Within DFT (r2SCAN), a neutral S interstitial in In₃GaS₄Te₂ in Cm, monoclinic (30 atoms per supercell) is found to have a maximum host-atom displacement Δr_max of 1.044 angstrom.

the (100) Y₂Mo₂Ge₂C surface in C2/m, monoclinic (4.6 Å thick layer) was studied in hybrid DFT (HSE06), where its electronic density of states near the Fermi level (within about 0.2 eV) equals 0.339 states/eV per atom.

the (001) Ta₂Nb₉ surface in C2/m, monoclinic (18.6 Å thick layer) was studied in vdW-DF2 (remark: doubtful: it includes the strain energy of another functional's geometry), where its surface formation energy equals 2.17 J m-2.

Sr₃CaAg₈Al₈ in I4mm, tetragonal was studied in hybrid DFT (HSE06), where its computed energy band gap equals 0.00 eV.

Within vdW-DF-cx, P substituting for Mo in molybdenum trioxide-II (dopant: P, 6.25%) is found to have a total spin magnetic moment of the cell of 1 μ_B and a max. atomic spin moment ms of 0.585 μ_B.

A neutral Si monovacancy in Cu₂FeSiSe₄ in Fmm2, orthorhombic (32 atoms per supercell) was studied in DFT (r2SCAN) (remark: doubtful: the moment doesn't fit the electron count, so bands are partly filled on this k-mesh), where its total spin magnetic moment of the cell equals 0.667 μ_B and its max. atomic spin moment ms equals 3.549 μ_B.

Within hybrid DFT (HSE06), the (110) surface of Sc3Zr in P4/mmm (6.8 Å film) is found to have a computed energy band gap of 0.00 eV.

The (100) surface of NaCuZrTe3 in Pnma (22.1 Å film) was studied in hybrid DFT (HSE06), where its electron affinity (EA) equals 3.37 eV.

Within DFT (PBEsol), In₂BiSe in C2/m, monoclinic is found to have a mean atomic volume of 27.3 Å³ per atom.

As substituting for Sb (site 4 of 4) in Ga₂AlPSb₂ in P1, triclinic (1 of 12 replaced) was studied in EV93, where its computed widest band gap in the vicinity of the Fermi level equals 0.647 eV and its computed energy of the lowest unoccupied state relative to the highest occupied state equals 0.647 eV.

Al₃GaS₄Se₂ in Cm, monoclinic was studied in hybrid DFT (HSE06) (remark: doubtful: it includes the strain energy of another functional's geometry), where its ΔE_mix vs. I41md Ga₂S₂Se and I41md Al₂S₂Se equals 0.931 meV atom⁻¹.

A neutral La-on-Zn antisite defect in LaZnGa₃ in I4mm, tetragonal (relative to the pure elements, supercell of 25 atoms) was studied in PET-MAD-S 1.6 (machine-learned potential), where its formation energy E_f equals 2.44 eV.

Within HSEsol, Cu substituting for Pt in Sr₂CaPt₆PdB₂ in C2/m, monoclinic (1 of 18 replaced) is found to have an electronic density of states near the Fermi level (within about 0.4 eV) of 0.197 states/eV per atom.

Within MACE-MPA-0 (machine-learned potential), the (110) Ba₄AsSe₂ surface in Cmcm, orthorhombic (8.7 Å thick layer) is found to have a surface formation energy of 0.33 J m-2.

Within rev-vdW-DF2, the (11-20) Ti₃TaC₂N₂ surface in R-3m, rhombohedral (7.6 Å thick layer) is found to have an electron work function of 3.85 eV.

CsNiC2N2Br in I4/mmm was studied in LAK (remark: doubtful: it includes the strain energy of another functional's geometry), where its ΔHf equals -0.57 eV per atom.

Ni₆GaAl₅ in Cmmm, orthorhombic was studied in hybrid DFT (HSE06), where its computed energy band gap equals 0.00 eV.

Within r2SCAN+D3(BJ)-ATM, a 2D form of yttrium bromide (YBr₃) in R-3, rhombohedral (N = 4 layers) is found to have a hole effective mass (harmonic mean over directions) of 5.876 m_0.

the (100) LaAuZn₂Ge surface in I4mm, tetragonal (8.5 Å thick layer) was studied in DFT (r2SCAN), where its ⟨dNN⟩ equals 2.659 angstrom, its geometric slab thickness excluding atomic radii equals 6.653 angstrom and its shortest interatomic distance equals 2.446 angstrom.

Within DFT (r2SCAN), Sc substituting for W in CaWO4 in I41/a (1 in 8) is found to have a substitution energy E_sub of 5.00 eV.

Within DFT (r2SCAN), a (101) film of Ag2Cu3 (about 8 Å thick) is found to have an electron work function of 4.30 eV.

Within DFT (PBEsol), the (110) MgY₂Sc surface in P4/mmm, tetragonal (7.4 Å thick layer) is found to have a surface formation energy of 1.08 J m-2.

Pb substituting for Al (next to 7 Al, 3 Ir and 1 Ti) in TiIr₂Al₈ in Immm, orthorhombic (dopant: Pb, 4.17%) was studied in DFT (r2SCAN) (remark: doubtful: the average over energy may be far from the value at the Fermi level itself, and can even change the other way), where its electronic density of states near the Fermi level (within about 0.4 eV) equals 0.275 states/eV per atom.

A (110) slab of PtPdCu₂ (roughly 8 Å in thickness, outermost Cu sites occupied by Au) was studied in HSEsol, where its electron work function equals 5.55 eV.